Simulation summary

Formula  Symmetry  Case  Method  Remark  Surface energy [J/m²]
orthorhombic yttrium nickelate perovskite (001) surface  -  5.1 Å film  PBEsol  -  1.3
Al2Ga3P5 (100) surface  C2, #5  12.9 Å film  LDA  doubtful: it includes the strain energy of another functional's geometry  1.5
Co4Al5Si  C2/m  (010) surface, 4.0 Å film  PET-OMat-S (machine-learned potential)  -  1.8
orthorhombic calcium metagermanate perovskite (100) surface  -  10.6 Å film  PBEsol  -  1.2
AlTi2 (010) surface  Pnma, #62  9.0 Å film  PET-OMat-S (machine-learned potential)  -  1.7
Ni4ScAs2 (001) surface  P42/mnm, #136  7.4 Å film  r2SCAN  -  1.7
ZrTa2WC4  I-4m2  (100) surface, 11.2 Å film  r2SCAN  -  1.4
Zr2Ti3N5  Immm  (010) surface, 4.4 Å film  HSE06  doubtful: it includes the strain energy of another functional's geometry  1.5
CdPb2SeTe2 (010) surface  Imm2, #44  9.3 Å film  r2SCAN  -  0.2
Tl2SeBr6 (101) surface  I4/m, #87  11.8 Å film  HSE06  -  0.0
Nb2TaC3 (100) surface  P4/nmm, #129  7.9 Å film  r2SCAN  -  3.3
CdPbOCl2 (010) surface  P21/c, #14  18.1 Å film  BEEF-vdW  doubtful: it includes the strain energy of another functional's geometry  0.2
InZr3C (100) surface  C2/m, #12  9.7 Å film  PBEsol  -  1.8
Cu3GeO4 (110) surface  Pmn21, #31  8.3 Å film  HSE12  doubtful: it includes the strain energy of another functional's geometry  0.6
Au2Sc2Mg (100) surface  P4/mbm, #127  11.5 Å film  r²SCAN+D3(BJ)  -  1.8
InTi2S (11-20) surface  R3m, #160  10.0 Å film  HSE06  doubtful: it includes the strain energy of another functional's geometry  1.2